[hybrid DFT (HSE06)] scandium zinc oxide (Sc3ZnO) (space group Pm-3m, no. 221): atomic volume = 16.5 A^3/atom
[DFT (r2SCAN)] NbMo3S8 (space group Cm), sheet, 2 layers: work function = 6.07 eV
[DFT (r2SCAN)] InGa3As2Sb2 (space group C2), Ti substituting for In, 1 in 4: total spin magnetic moment of the cell = 1 μ_B, highest spin moment of any atom = 0.870 μ_B
[hybrid DFT (HSE06)] Ruddlesden-Popper Ba2ZrO4, Zr-site In (In_Zr), 1 in 5: calculated largest E_g near the Fermi energy = 4.308 eV, calculated energy gap between occupied and unoccupied states = 0.541 eV, total spin magnetic moment of the cell = 1 μ_B, highest spin moment of any atom = 0.364 μ_B
[r²SCAN+rVV10] Rh-Cu compound RhCu5 (space group P4/mmm, no. 123), (110) surface, 3.7 Å film: mean density of states in a window of roughly ±0.2 eV centred on E_F = 0.880 states/eV per atom
[AM05] YIrAsO (space group P4/nmm, no. 129): mean density of states in a window of roughly ±0.4 eV centred on E_F = 0.313 states/eV per atom
[DFT (r2SCAN)] yttrium germanide (YGe) (space group Pnma, no. 62): atomic volume = 22.7 A^3/atom
[DFT-PBEsol] Nb-Cr-Fe-Ru compound Nb2CrFeRu2 (space group C2/m, no. 12): E_form = -0.13 eV per atom
[hybrid DFT (HSE06)] potassium copper selenide (KCu3Se2) (space group C2/m, no. 12), Cu-site Mg (Mg_Cu) (9-fold site), 1 in 18: calculated largest E_g near the Fermi energy = 0.713 eV, calculated energy gap between occupied and unoccupied states = 0.000 eV
[PET-MAD-S 1.6 (machine-learned potential)] cadmium mercury zinc sulfide (Cd3HgZnS5) (space group R3m, no. 160): K_0 = 60 GPa
[hybrid DFT (HSE06)] SnSi3C2Ge2 (space group Fmm2), neutral Si interstitial, 32-atom cell (remark: doubtful: the cells may differ in a second way, such as a distortion that only some of them made, so their differences needn't come from the stated change): mean density of states in a window of roughly ±0.4 eV centred on E_F = 0.141 states/eV per atom
[r²SCAN+D4] Cs2CdS2 (space group Ibam), neutral S interstitial, 50-atom cell, from the pure elements: E_form = 0.15 eV
[hybrid DFT (HSE06)] silver bismuth oxide (Ag2BiO3) (space group Pnn2, no. 34): E_form = -0.48 eV per atom
[DD-r²SCANH] rubidium gallium fluoride (RbGa2F7) (space group Cmmm, no. 65): calculated bandgap energy = 9.50 eV
[DFT (r2SCAN)] Mo-Pd compound MoPd7 (space group I4/mmm, no. 139), (100) surface, 9.7 Å film: mean distance to the closest neighbouring atom = 2.668 Å, z_max − z_min of the slab's atomic positions = 7.942 Å, minimum atomic pair distance r_min = 2.584 Å
[DFT-PBEsol] PbSi5Ge6 (space group P3m1, no. 156), neutral Pb on the Si site (Pb_Si) (site 4 of 5), 36-atom cell: mean density of states in a window of roughly ±0.4 eV centred on E_F = 0.177 states/eV per atom